Task: estimate the PBEsol result for rock-salt lanthanum arsenide (Fm-3m, no. 225) (+1% strain applied along the [110] axis) (remark: without LO-TO splitting).
Answer: maximum zone-center phonon frequency (no LO-TO splitting) 132 cm⁻¹